formula  space group  measured  method  computed band-gap energy [eV]
tetragonal intermetallic Mg₈Ni  I4/mmm, no. 139  -  r2SCAN  0.00
orthorhombic Sc₂W₃O₁₂  -  -  HSE06  5.77
hexagonal YFeO₃ (yttrium iron oxide)  P6₃cm, no. 185  YFeO3 (Pnma): band gap 2.58 eV (indirect, n-type)  HSE06  3.06
Rb4GeSiTe6  P1  -  r2SCAN+rVV10  1.15
tetragonal HgSnPo  P4/nmm, no. 129  -  r2SCAN+rVV10  0.00
monoclinic Rb₂Cr₂SnSe₆ (rubidium chromium tin selenide)  C2/m, no. 12  -  HSE06  1.74
monoclinic K₂CuUCl₈ (potassium copper uranium chloride)  P2/m, no. 10  -  r2SCAN+U  0.19
Ag2Te3  Immm  -  HSE06  0.00